Simulation summary

r2SCAN+rVV10 gives a neutral hydrogen interstitial defect (H_i) in Pb5SSe3Te (I4mm) (vs. pure elements, 30 atoms/cell) a defect formation energy of 1.93 eV. r2SCAN+D3(BJ) gives a neutral silicon vacancy (V_Si) in LaZnSi (lanthanum zinc silicide) (I41md) (vs. pure elements, 30 atoms/cell) a defect formation energy of 2.47 eV. r2SCAN predicts that a neutral copper interstitial defect (Cu_i) in Li2ScMnS4 (lithium scandium manganese sulfide) (P2/m) (vs. pure elements, 32 atoms/cell) has a defect formation energy of 0.06 eV. LDA predicts that neutral antisite gallium on the magnesium sublattice (Ga_Mg) (12-fold site) in Mg-Cu-Ga compound Mg6CuGa2 (P-62m) (vs. pure elements, 27 atoms/cell) has a defect formation energy of -0.17 eV. HSE06+D3(BJ) gives neutral antisite gallium on the indium sublattice (Ga_In) (site 7 of 7) in GaIn7S2Se6 (P3m1) (vs. pure elements, 48 atoms/cell) (remark: doubtful: it includes the strain energy of another functional's geometry) a defect formation energy of -0.05 eV. rMS-RPBEl predicts that neutral antisite palladium on the gallium sublattice (Pd_Ga) in Mg-Y-Pd-Ga compound Mg3Y3PdGa2 (P31m) (vs. pure elements, 27 atoms/cell) (remark: doubtful: it includes the strain energy of another functional's geometry) has a defect formation energy of -0.12 eV. MACE-MPA-0 (machine-learned potential) gives a neutral N vacancy (next to 2 Ta) in LaTa2N4 (Cmcm) (42-atom cell, from the pure elements) a defect formation energy of 2.66 eV. OFR2 predicts that a neutral Bi vacancy (site 1 of 2) in KBi2SbO6 (R3) (40-atom cell, from the pure elements) (remark: doubtful: it includes the strain energy of another functional's geometry) has a defect formation energy of 4.90 eV. optB86b-vdW gives a neutral Bi vacancy in Mg8Bi (I4/mmm) (72-atom cell, Mg-rich) (remark: doubtful: it includes the strain energy of another functional's geometry) a defect formation energy of 1.17 eV. MACE-MPA-0 (machine-learned potential) predicts that a neutral nitrogen vacancy (V_N) (site 3 of 4) in Hf3Zr3Nb2N8 (hafnium zirconium niobium nitride) (C2/m) (vs. pure elements, 48 atoms/cell) has a defect formation energy of 2.98 eV. PBEsol predicts that a neutral copper vacancy (V_Cu) (next to 3 Ag, 5 Co and 4 Cu) in Co-Ag-Cu compound Co3Ag2Cu3 (Cm) (vs. pure elements, 24 atoms/cell) has a defect formation energy of 1.34 eV. SevenNet-l3i5 (machine-learned potential) predicts that a neutral boron interstitial defect (B_i) in Cr-Ni-Cu compound CrNi14Cu (P4/mmm) (vs. pure elements, 32 atoms/cell) has a defect formation energy of -0.31 eV. PBEsol gives a neutral native magnesium interstitial (Mg_i) in Mg2Cd3Zn3O8 (magnesium cadmium zinc oxide) (Pm) (vs. pure elements, 32 atoms/cell) a defect formation energy of -0.45 eV. PET-OMAD-S (machine-learned potential) gives a neutral Rh vacancy in Ti2Ir3Rh3 (P-6m2) (24-atom cell, from the pure elements) a defect formation energy of 2.33 eV. optPBE-vdW gives a neutral aluminum vacancy (V_Al) (site 3 of 3) in Al3In4P5Sb2 (Cm) (vs. pure elements, 42 atoms/cell) (remark: doubtful: it includes the strain energy of another functional's geometry) a defect formation energy of 2.65 eV. HSE06 predicts that a neutral Al vacancy (next to 6 Al, 4 Ti and 2 Zr) in ZrTi2Al5 (C2/m) (32-atom cell, from the pure elements) (remark: doubtful: it includes the strain energy of another functional's geometry) has a defect formation energy of 2.88 eV. r2SCAN gives a neutral titanium vacancy (V_Ti) (site 1 of 2) in C5OTi6 (C2/m) (vs. pure elements, 36 atoms/cell) a defect formation energy of 6.97 eV. LDA predicts that neutral antisite arsenic on the gallium sublattice (As_Ga) (next to 4 P) in AsGa6P4Sb (C222) (vs. pure elements, 48 atoms/cell) (remark: doubtful: it includes the strain energy of another functional's geometry) has a defect formation energy of 2.08 eV. PBEsol gives a neutral lithium interstitial defect (Li_i) in filled skutterudite Fe4P12Th (vs. pure elements, 34 atoms/cell) a defect formation energy of 1.84 eV. PBEsol gives a neutral Li-on-Na antisite in K2NaLiTe2 (P-4m2) (48-atom cell, from the pure elements) a defect formation energy of -0.38 eV. LDA gives a neutral silicon vacancy (V_Si) (site 5 of 5) in ordered Si0.5Ge0.5 (Imm2) (supercell of 32 atoms, under germanium-rich conditions) a defect formation energy of 2.92 eV. r2SCAN gives a neutral Sr vacancy in SrZn2GeSi (I4mm) (25-atom cell, from the pure elements) a defect formation energy of 2.75 eV. HSE06 gives a neutral Li vacancy (next to 5 Li, 4 N and 1 V) in Li7VN4 (P42/nmc) (48-atom cell, from the pure elements) (remark: doubtful: it includes the strain energy of another functional's geometry) a defect formation energy of 3.06 eV. PET-OMAD-S (machine-learned potential) predicts that a neutral Se vacancy (site 2 of 2) in Ge7S2Se2Te3 (Cm) (56-atom cell, from the pure elements) has a defect formation energy of 2.20 eV. HSE06 gives a neutral gold vacancy (V_Au) in Pt-Au compound PtAu (P4/nmm) (supercell of 36 atoms, under gold-rich conditions) (remark: doubtful: it includes the strain energy of another functional's geometry) a defect formation energy of 0.95 eV. MACE-MPA-0 (machine-learned potential) predicts that a neutral gold vacancy (V_Au) in Pt-Au-Cu compound Pt9AuCu2 (P4/mmm) (vs. pure elements, 48 atoms/cell) has a defect formation energy of 0.75 eV. r2SCAN predicts that a neutral gallium vacancy (V_Ga) (site 3 of 3) in Y-Ir-Pd-Ga compound Y2IrPd3Ga4 (P-4m2) (vs. pure elements, 30 atoms/cell) has a defect formation energy of 1.98 eV. HSE06 predicts that a neutral Rh-on-In antisite in Ti3IrRhIn3 (P-6) (24-atom cell, from the pure elements) (remark: doubtful: it includes the strain energy of another functional's geometry) has a defect formation energy of -0.48 eV. PBEsol predicts that neutral antisite arsenic on the indium sublattice (As_In) (site 2 of 4) in AsIn7Sb6 (I-4m2) (vs. pure elements, 28 atoms/cell) has a defect formation energy of 1.32 eV. r2SCAN+D3(BJ) predicts that neutral antisite tellurium on the selenium sublattice (Te_Se) in Se2Te (C2) (supercell of 24 atoms, under tellurium-rich conditions) has a defect formation energy of 0.04 eV. LDA gives a neutral native tellurium interstitial (Te_i) in PtSe2Te2Zr (P-3m1) (vs. pure elements, 24 atoms/cell) (remark: doubtful: it includes the strain energy of another functional's geometry) a defect formation energy of 1.36 eV. PET-MAD-S 1.6 (machine-learned potential) gives neutral antisite gallium on the aluminum sublattice (Ga_Al) (site 4 of 4) in InGa2Al5N8 (indium gallium aluminum nitride) (Pmm2) (vs. pure elements, 32 atoms/cell) a defect formation energy of 2.53 eV.